Calculated properties

At the DFT-r2SCAN level, a Zn atom (neighbours O at 2.02, 2.06, 2.07 and 2.12 Å; H at 1.72 Å; nearest metal Zn at 2.82 Å; 1.72 Å from the defect) at an O vacancy holding one H (charge +1; as H on metal; the missing O was bonded to 2 Ga and 1 Zn; nearest metals Ga at 1.8 Å, Ga at 2.0 Å, Zn at 2.7 Å, Zn at 2.9 Å and Zn at 3.2 Å) in amorphous InGaZnO₄ quenched at 3 K/ps (remark: such values missed their lab check; a learned potential made the glass) shows a ⁶⁷Zn quadrupolar coupling constant C_Q of 17.3 MHz and a quadrupole asymmetry parameter η of 0.23.
At the transition-state theory on rev-vdW-DF2//r2SCAN+rVV10 level, the reaction Hf(MeCp)2Me(OMe) → C14H19HfO* + H* (by C-H scission, with the H going to the surface's N; Hf(MeCp)2Me(OMe) = methoxo(methyl)bis(methylcyclopentadienyl)hafnium) on clean (100) surface of TiN (1.16 nm² surface unit cell, gas-phase pressure of 10 Pa) (remark: this method missed its lab check on sticking probabilities; the product can fall back, so it assumes a further step that takes 1 s; with estimated vibrations) shows a log10 of the site-normalized net reaction rate in s⁻¹ at 150 °C, with competing channels neglected of -16.0, a log10 of the site-normalized net reaction rate in s⁻¹ at 250 °C, with competing channels neglected of -16.2, a log10 of the site-normalized net reaction rate in s⁻¹ at 350 °C, with competing channels neglected of -16.3 and a log10 of the site-normalized net reaction rate in s⁻¹ at 450 °C, with competing channels neglected of -16.4.
At the HSE06 on r2SCAN geometries level, a Zn atom (bonded to 4 O; 3.91 Å from the defect) at an O vacancy (charge 0; the missing O was bonded to 2 Ga and 1 Zn; nearest metals Ga at 1.6 Å, Ga at 1.6 Å, Zn at 2.9 Å, Zn at 3.4 Å and Zn at 3.4 Å) in a-Ga-Zn-O (cation ratio Ga:Zn = 1:2) (remark: such values missed their lab check; a learned potential made the glass; includes a lasting rearrangement of the glass) shows a ⁶⁷Zn quadrupolar coupling constant C_Q of -21.5 MHz.
At the LAK level, parkerite-type Ni₃Bi₂S₂ (r2SCAN-relaxed structure, c < b < a) shows a ρλ (constant λ, from direction-averaged σ) of 21.7 ×10⁻¹⁶ Ω m².